Calculated properties

Q: What does revTPSS give for RuPd2Co3Si3 in Amm2 (remark: doubtful: it includes the strain energy of another functional's geometry)?
A: The formation energy per atom is -0.52 eV per atom.

Q: What does DFT-LDA give for Al₃CuAg₃Pt in P4mm (remark: doubtful: it includes the strain energy of another functional's geometry)?
A: The formation energy per atom is -0.18 eV per atom.

Q: What does DFT-LDA give for Sn₃TiO₈ in Pmmm (remark: doubtful: it includes the strain energy of another functional's geometry)?
A: The formation energy per atom is -2.16 eV per atom.

Task: estimate the GGA-PBE result for ZnMg₃Se₄ in P3m1 (remark: doubtful: it includes the strain energy of another functional's geometry).
Answer: formation energy per atom -1.11 eV per atom

Q: What does GGA-PBEsol give for BiGaAu₂Nd₂ in P6̄m2?
A: The formation energy per atom is -0.67 eV per atom.

Task: estimate the r²SCAN result for Ga₃In₅Se₈ in P3m1 (remark: doubtful: it includes the strain energy of another functional's geometry).
Answer: formation energy per atom -0.66 eV per atom

Q: What does GGA-PBEsol give for SnSSe in Imma (remark: doubtful: it includes the strain energy of another functional's geometry)?
A: The formation energy per atom is -0.43 eV per atom.

Task: estimate the GGA-PBE result for MoNbSi₄ in Cmme.
Answer: formation energy per atom -0.47 eV per atom

Q: What does PET-OMat-S (machine-learned potential) give for AlGa₅As₆ in R3?
A: The formation energy per atom is -0.35 eV per atom.

Task: estimate the SevenNet-l3i5 (machine-learned potential) result for cubic perovskite CaKCl₃.
Answer: formation energy per atom -2.25 eV per atom
In the lab, CaKCl3 (orthorhombic, Pnma) shows a formation enthalpy of -1244.3 kJ/mol (298 K).

Task: estimate the GGA-PBEsol result for Mn4GaAlC2 in P-6m2 (remark: doubtful).
Answer: formation energy per atom -0.19 eV per atom

Task: estimate the MACE-MPA-0 (machine-learned potential) result for SnZnTl₂S₄ in C2/m.
Answer: formation energy per atom -0.44 eV per atom

Q: What does r²SCAN give for W₂NbTaC₄ in P2/m?
A: The formation energy per atom is -0.24 eV per atom.

Q: What does r²SCAN give for AlScN₂ in C2/m?
A: The formation energy per atom is -1.72 eV per atom.

Q: What does optB86b-vdW give for PtRh₂ in R32 (remark: doubtful: it includes the strain energy of another functional's geometry)?
A: The formation energy per atom is 0.06 eV per atom.

Task: estimate the GGA-PBEsol result for InAl4Sb5 in R3m.
Answer: formation energy per atom -0.09 eV per atom